DFT results

Formula & System & Method & Remark & ⁶⁷Zn C_Q [MHz] & Electric-field-gradient (EFG) asymmetry η \\
\hline
amorphous GaZnO_x (Ga/Zn = 1/5) & Zn atom (bonded to 4 O; 2.15 Å from the defect) at an O vacancy holding two H (charge +2; as one H on metal and a hydroxyl; the missing O was bonded to 1 Ga and 3 Zn; nearest metals Ga at 1.7 Å, Zn at 2.1 Å, Zn at 2.1 Å, Zn at 2.3 Å and Zn at 3.4 Å) & DFT-r2SCAN & such values missed their lab check; a learned potential made the glass & -26.4 & 0.57 \\